First-principles data

Formula, Symmetry, System, Method, Mean NN distance [Å], Slab thickness between the outermost nuclei [Å], Minimum interatomic distance [Å]
AsSbSiZn, #160, "(11-20) surface plane, film 6.1 angstroms in thickness", DFT-PBEsol, 2.415, 4.644, 2.318